* ZrN(100) [Fm-3m]/Zn3P2(001) [P42/nmc] stack: r2SCAN+rVV10 shortest interatomic distance across the interface 2.30 Å, interfacial dipole shift -0.77 eV
* ZrTe(10-10) [P-6m2]/Ca4Bi2O(001) [I4/mmm] stack: r2SCAN+rVV10 shortest interatomic distance across the interface 3.33 Å, interfacial dipole shift 0.42 eV
* Ti2AlN(0001) [P63/mmc]/MoS2(0001) [P63/mmc] stack: r2SCAN+rVV10 shortest interatomic distance across the interface 2.38 Å, interfacial dipole shift -0.14 eV
* Cu2GeTe3(101) [Imm2]/Cu2CdSiSe4(110) [Pmn21] stack: r2SCAN+rVV10 shortest interatomic distance across the interface 2.38 Å, interfacial dipole shift -0.03 eV
* NbRh3(100) [Pm-3m]/ZnGa2Se4(100) [I-4] stack: r2SCAN+rVV10 shortest interatomic distance across the interface 2.38 Å, interfacial dipole shift -1.22 eV
* Mo3Si(110) [Pm-3n]/ZnSe(110) [F-43m] stack: r2SCAN+rVV10 shortest interatomic distance across the interface 2.52 Å, interfacial dipole shift -0.76 eV
* Ag2F(01-11) [P-3m1]/HfSiO4(100) [I41/amd] stack: r2SCAN+rVV10 shortest interatomic distance across the interface 2.04 Å, interfacial dipole shift -0.73 eV
* Ni3P(100) [I-4]/Li3TaO4(001) [C2/c] stack: r2SCAN+rVV10 shortest interatomic distance across the interface 1.89 Å, interfacial dipole shift 0.98 eV